DFT results

H_i defect in an MIM stack, Ru(0001)/a-Al₂O₃/Ru(0001), embedded 3.1 Å in the electrode at interface 1, 10.5×10¹³ cm⁻² by LAK (remark: one site in one model) -> Bader effective charge of the H atom (negative = electrons gained) -0.32 e
gas-phase dissociative ionization e⁻ + Ge(OH)(dmap) → Ge(dmap)⁺ + OH + 2 e⁻, dmap: 1-dimethylamino-2-propoxo by ωB97M-V//ωB97X-D3(BJ) (remark: not checked against measurements) -> minimum energy thermochemically required for the reaction at 0 K 9.60 eV
4H-SiC (P63mc), Er on Si's site, on the 2a site with 4 C neighbours at a mean 1.88 Å by HSE -> d_min(Er–C), q = +1 2.22 Å, Δr(Er) from the lattice site, q = +1 0.23 Å, d_min(Er–C), q = 0 2.19 Å, Δr(Er) from the lattice site, q = 0 0.19 Å, d_min(Er–C), q = -1 2.20 Å, Δr(Er) from the lattice site, q = -1 0.07 Å
wurtzite GaN (P63mc), Ga on N's site, charge +2, spin 1, about C3v symmetry, nucleus: Ga with 4 Ga at 2.37 to 2.59 Å, part of the defect and with the most spin by r²SCAN on HSE06 geometries -> nuclear quadrupole coupling constant (NQCC) of gallium-69 94.8 MHz, atomic spin population (Voronoi partitioning) 0.724 electrons
Si(111):H with one H per top Si, etch step (*Si)3SiH + MeOH(g) → (*Si)3Si(OCH3) + H2(g) (MeOH replacing H), in-plane supercell area: 1.15 nm2 by RPBE//r²SCAN+rVV10 (remark: r2SCAN+rVV10 missed its lab check on barriers) -> Ea from the adsorbed state 1.69 eV, transition state energy with respect to the separated reactants 1.84 eV, reverse barrier from the adsorbed products 2.12 eV, overall activation barrier including product desorption (maximum energy increase from any state to a subsequent one) 1.84 eV
polar orthorhombic (Pca21) ZrO₂, (011)-oriented film, +3% biaxial strain by r²SCAN+rVV10 (remark: not checked against measurements) -> a-axis lattice parameter 5.429 Å, lattice constant b 5.074 Å, lattice constant c 5.114 Å
amorphous Ga-Zn oxide (Ga:Zn = 2:1), Ga atom (neighbours O at 1.82, 1.87, 1.88 and 2.26 Å; H at 1.79 Å; nearest metal Zn at 2.90 Å; 1.76 Å from the defect) at an O vacancy holding one H (charge +1; as H on metal; the missing O was bonded to 3 Ga; nearest metals Ga at 1.8 Å, Ga at 2.0 Å, Ga at 2.3 Å, Zn at 3.2 Å and Ga at 3.3 Å) by LAK ΔSCF on r²SCAN geometries (remark: not checked against measurements; a learned potential made the glass; without the cell's charged background, about 0.2 eV higher per unit of positive charge) -> Ga 2p XPS binding energy shift vs. the mean over Ga atoms in the defect-free film 0.13 eV
cubic TaC (Fm-3m), interstitial aluminum diffusion by HSE06 on r²SCAN geometries (remark: not checked against measurements; a hybrid on so coarse a k-mesh is unreliable in a metal) -> Em (3D) 2.55 eV
interstitial N at the Σ3 (112)[1-10] symmetric tilt grain boundary in RuAl with the CsCl structure, site of lowest segregation energy, one solute atom per 0.87 nm² by r²SCAN (remark: the host has moments that may be an artifact) -> nearest Al neighbor distance of the N solute 1.95 Å, nearest Ru neighbor distance of the N solute 1.99 Å, QTAIM charge of the N solute -1.64 e, V_Voronoi of the N solute 8.1 Å^3
orthorhombic Mo₂IrB₂ (Pnnm), r2SCAN-optimized geometry with lattice parameters c < a < b by LAK + Boltzmann transport with a constant mean free path (remark: not checked against measurements) -> transverse orbital magnetoresistance Δρ/ρ at Bλ = 100 T nm (averaged over three axes) 2.8 %, transverse orbital magnetoresistance Δρ/ρ at Bλ = 1000 T nm (averaged over three axes) 53 %, longitudinal orbital MR (three-axis average, field × mean free path = 100 T nm) 1.1 %, longitudinal orbital MR (three-axis average, field × mean free path = 1000 T nm) 19 %
AsH₃ adsorbate on a fluorinated α-Al₂O₃(0001) slab, 15.3 bridging F atoms/nm², molecular adsorption, coverage 0.73 nm⁻² by HSE06-D3//r²SCAN+rVV10 (remark: not checked against measurements) -> adsorption energy, negative when adsorption is favourable -0.24 eV
ferroelectric LiNbO₃, copper interstitial, under the most favourable growth conditions for the dopant, Δμ_Cu = 0 eV relative to the elemental phase by r²SCAN with HSE06 band edges (remark: a lower state may be missing; an unsure finite-size correction; not checked against measurements) -> charge-state +5 formation energy (EF at the VB maximum) -7.76 eV